DFT results

Compound & Symmetry & Case & Theory & Remark & Result \\
\hline
α-quartz O₂Si & - & native oxygen interstitial paired with zirconium incorporated on the silicon sublattice (Oᵢ–Zr_Si), in the q = 0 charge state & DFT (r2SCAN) & such values missed their lab check & O 1s binding energy shift relative to defect-free bulk in the initial-state approximation (single atom 1.0 Å from the defect centre) 1.26 eV; O 1s binding energy shift relative to defect-free bulk in the initial-state approximation (single atom 1.6 Å from the defect centre) 2.26 eV; O 1s binding energy shift relative to defect-free bulk in the initial-state approximation (single atom 2.2 Å from the defect centre) -0.50 eV; O 1s binding energy shift from the defect-free crystal in the initial-state approximation, for one atom 2.6 Å from the defect centre (lower value of 2 site types at this distance) -0.45 eV; O 1s BE(defective) − BE(pristine), initial state only, single atom, higher-valued of 2 kinds of site at 2.6 Å from the defect centre -0.37 eV; Si 2p binding energy shift relative to defect-free bulk in the initial-state approximation (single atom 2.7 Å from the defect centre) 0.40 eV \\
ordered Hf₀.₅Zr₀.₅O₂ & Pc, No. 7 & native oxygen interstitial paired with tungsten incorporated on the hafnium sublattice (Oᵢ–W_Hf), ferroelectric orthorhombic phase with alternating (001) planes of Hf and Zr, q = +2, at the O site neighboring 2 Zr at 2.04–2.16 Å and 1 Hf at 2.13 Å & DFT (r2SCAN) & such values missed their lab check & O 1s binding energy shift relative to defect-free bulk in the initial-state approximation (single atom 0.9 Å from the defect centre) 3.07 eV; O 1s binding energy shift relative to defect-free bulk in the initial-state approximation (single atom 1.5 Å from the defect centre) 2.56 eV; O 1s binding energy shift relative to defect-free bulk in the initial-state approximation (single atom 1.8 Å from the defect centre) 0.75 eV; O 1s binding energy shift relative to defect-free bulk in the initial-state approximation (single atom 1.9 Å from the defect centre) 1.21 eV; O 1s binding energy shift from the defect-free crystal in the initial-state approximation, for one atom 2.5 Å from the defect centre (lower value of 2 site types at this distance) 0.77 eV; O 1s BE(defective) − BE(pristine), initial state only, single atom, higher-valued of 2 kinds of site at 2.5 Å from the defect centre 1.52 eV \\